At the rev-vdW-DF2 level, adsorbed Ti(CH₃CH(CH₂)CH₃)Br₃ on the aluminum-terminated (110) surface of Al₃Ti shows a shortest titanium-titanium bond from adsorbate to surface of 2.76 Å, a shortest adsorbate-to-substrate Ti–Al bond distance of 2.78 Å, a shortest adsorbate-to-substrate Br–Al bond distance of 2.49 Å, a shortest adsorbate-to-substrate C–Al bond distance of 2.14 Å, a longest intra-adsorbate Ti-Br bond length of 2.67 Å and an adsorbate Ti–C bond length of 2.44 Å.